DD-PBE0 on HSE06 geometries run on alpha-Al2O3, Si_Al–Ge_Al center, defect charge -1, electron spin 1/2, point symmetry ~C3 (remark: this charge is never the stable one) finished: spin population summed over all Al atoms = 0.08 electrons, spin population summed over all Ge atoms = 0.56 electrons, spin population summed over all O atoms = 0.36 electrons, spin population summed over all Si atoms = 0.00 electrons
DD-PBE0 on HSE06 geometries run on wurtzite AlN in P6_3mc, V_Al–Hf_Al center, 0 charge state, spin-1, near-Cs symmetry finished: spin population summed over all Al atoms = 0.02 electrons, spin population summed over all Hf atoms = 0.00 electrons, spin population summed over all N atoms = 1.98 electrons
HSE run on monoclinic ZrO2, H_i–Al_Zr center, defect charge -1, electron spin 1/2, point symmetry ~C1 (remark: this charge is never the stable one) finished: spin population summed over all Al atoms = 0.00 electrons, spin population summed over all H atoms = 0.01 electrons, spin population summed over all O atoms = 0.29 electrons, spin population summed over all Zr atoms = 0.70 electrons